crystal, method, PBEsol energy gap between non-f states at the valency found in the Hubbard-I limit [eV]
elpasolite Cs₂LiCeCl₆, PBEsol, 4.7